{"compound": "double perovskite barium yttrium tantalate", "space_group": "Fm-3m", "method": "BLYP", "remark": "of the electrons alone, at long wavelengths", "refractive index": 2.11, "Δn": 0.000}